Formula	Symmetry	Case	Theory	Result
HfTi2O6	C2/m, no. 12	-	HSE06 hybrid DFT	calculated band gap 4.67 eV
chalcopyrite CdSiAs2	-	-	G₀W₀@r2SCAN	offset of the lowest direct bandgap above the fundamental bandgap in one-shot GW before excitonic corrections 0.00 eV
BaAl2Te4	P4/nbm, no. 125	-	HSE06+D3	magnetic moment 0.00 μB per atom
Mg5NbRh6	Cmmm	-	r2SCAN meta-GGA	magnetic moment 0.00 μB per atom
LaRu3B2(10-10) slab	P6/mmm, no. 191	-	r2SCAN meta-GGA	work function φ 2.56 eV
PbLa2Br2	P-3m1	-	r2SCAN+rVV10	G 14 GPa; Young's modulus E 36 GPa
Cs2NiO2	I4/mmm, no. 139	-	HSE06 hybrid DFT	calculated band gap 4.21 eV
Mg2FeIr5B2(110) slab	P4/mbm, no. 127	slab: large	learned potential, on a structure that it relaxed and DFT didn't	E_ads of CO (MLIP energy and geometry, no DFT relaxation) -2.034 eV
AlTiN2	R-3m, no. 166	-	r2SCAN meta-GGA	bulk modulus B_0 281 GPa
CsGaS3	P21/c, no. 14	-	r2SCAN+rVV10	formation energy per atom -1.01 eV per atom
Hf3Ge(110) slab	P42/n, no. 86	-	r2SCAN+rVV10	surface energy per unit area 2.13 J/m^2
HfSe2	P-3m1	interstitial S	the study of a defect (r2SCAN+rVV10, against HSE06's band edges)	defect formation enthalpy at mid-gap E_F under the growth conditions most favourable to the defect 1.53 eV; midgap interstitial formation energy E_form relative to the elemental phase 1.09 eV